[r²SCAN] Sc5PdAu4 in #123: volume-specific absorption cross-section σ_abs/V of a small sphere in H₂O (400–700 nm) = 28 μm²/μm³, volume-specific absorption cross-section σ_abs/V of a small sphere in H₂O (700–1350 nm) = 8.2 μm²/μm³
[r²SCAN] Sc5NiCu4 in #123: volume-specific absorption cross-section σ_abs/V of a small sphere in H₂O (400–700 nm) = 26 μm²/μm³, volume-specific absorption cross-section σ_abs/V of a small sphere in H₂O (700–1350 nm) = 9.1 μm²/μm³
[r²SCAN] TiFeNiSn in #216: volume-specific absorption cross-section σ_abs/V of a small sphere in H₂O (400–700 nm) = 11 μm²/μm³, volume-specific absorption cross-section σ_abs/V of a small sphere in H₂O (700–1350 nm) = 5.7 μm²/μm³
[r²SCAN] RuRh2In4 in #139: volume-specific absorption cross-section σ_abs/V of a small sphere in H₂O (400–700 nm) = 24 μm²/μm³, volume-specific absorption cross-section σ_abs/V of a small sphere in H₂O (700–1350 nm) = 5.7 μm²/μm³
[r²SCAN] Sc4RhZn2Ga in #166: volume-specific absorption cross-section σ_abs/V of a small sphere in H₂O (400–700 nm) = 16 μm²/μm³, volume-specific absorption cross-section σ_abs/V of a small sphere in H₂O (700–1350 nm) = 7.7 μm²/μm³
[r²SCAN+rVV10] Y4As3Te in #47: volume-specific absorption cross-section σ_abs/V of a small sphere in H₂O (400–700 nm) = 9.8 μm²/μm³, volume-specific absorption cross-section σ_abs/V of a small sphere in H₂O (700–1350 nm) = 10 μm²/μm³
[r²SCAN] Zr4Ti3Co2 in #12: volume-specific absorption cross-section σ_abs/V of a small sphere in H₂O (400–700 nm) = 13 μm²/μm³, volume-specific absorption cross-section σ_abs/V of a small sphere in H₂O (700–1350 nm) = 4.3 μm²/μm³
[r²SCAN] HfTi2PdN in #123: volume-specific absorption cross-section σ_abs/V of a small sphere in H₂O (400–700 nm) = 16 μm²/μm³, volume-specific absorption cross-section σ_abs/V of a small sphere in H₂O (700–1350 nm) = 5.0 μm²/μm³
[r²SCAN] Sc5CuGa4 in #123: volume-specific absorption cross-section σ_abs/V of a small sphere in H₂O (400–700 nm) = 14 μm²/μm³, volume-specific absorption cross-section σ_abs/V of a small sphere in H₂O (700–1350 nm) = 4.5 μm²/μm³
[r²SCAN] AgAu7Ga3 in #12: volume-specific absorption cross-section σ_abs/V of a small sphere in H₂O (400–700 nm) = 17 μm²/μm³, volume-specific absorption cross-section σ_abs/V of a small sphere in H₂O (700–1350 nm) = 2.7 μm²/μm³
[r²SCAN] Zr2IrAu in #123: volume-specific absorption cross-section σ_abs/V of a small sphere in H₂O (400–700 nm) = 20 μm²/μm³, volume-specific absorption cross-section σ_abs/V of a small sphere in H₂O (700–1350 nm) = 4.1 μm²/μm³
[r²SCAN] ScMoAl in #74: volume-specific absorption cross-section σ_abs/V of a small sphere in H₂O (400–700 nm) = 16 μm²/μm³, volume-specific absorption cross-section σ_abs/V of a small sphere in H₂O (700–1350 nm) = 5.0 μm²/μm³
[r²SCAN] YPt2O4 in #88: volume-specific absorption cross-section σ_abs/V of a small sphere in H₂O (400–700 nm) = 9.2 μm²/μm³, volume-specific absorption cross-section σ_abs/V of a small sphere in H₂O (700–1350 nm) = 22 μm²/μm³
[r²SCAN] FeCoPt2 in P4/mmm: volume-specific absorption cross-section σ_abs/V of a small sphere in H₂O (400–700 nm) = 11 μm²/μm³, volume-specific absorption cross-section σ_abs/V of a small sphere in H₂O (700–1350 nm) = 4.5 μm²/μm³
[r²SCAN] Zr3Pd2Al7 in R-3m: volume-specific absorption cross-section σ_abs/V of a small sphere in H₂O (400–700 nm) = 12 μm²/μm³, volume-specific absorption cross-section σ_abs/V of a small sphere in H₂O (700–1350 nm) = 4.3 μm²/μm³
[r²SCAN] Sc6GeSb2Se3 in #12: volume-specific absorption cross-section σ_abs/V of a small sphere in H₂O (400–700 nm) = 15 μm²/μm³, volume-specific absorption cross-section σ_abs/V of a small sphere in H₂O (700–1350 nm) = 7.6 μm²/μm³